Computed values

Task: estimate the DFT (PBE) result for As1 B6 P2 Sb3 (P31m, trigonal) (remark: doubtful).
Answer: low-frequency dielectric constant 11

Task: estimate the DFT (PBEsol) result for Al1 Ga1 In1 O6 Sc1 (R3, rhombohedral).
Answer: low-frequency dielectric constant 16

Measurements on PbZr0.5Ti0.5O3 (alloy) find a static permittivity of 625 (bulk ceramic).
Task: estimate the DFT (PBEsol) result for lead zirconate titanate 50/50 (Pb2ZrTiO6) (R3m, rhombohedral).
Answer: low-frequency dielectric constant 140

Q: What does DFT (PBEsol) give for InAl2P2As (Imm2) (remark: doubtful)?
A: The low-frequency dielectric constant is 12.